crystal; symmetry; method; mean atomic volume [Å3/atom]
triclinic Ca2 Fe4 O12 Sb1 Y1; P-1; r2SCAN+U; 12.3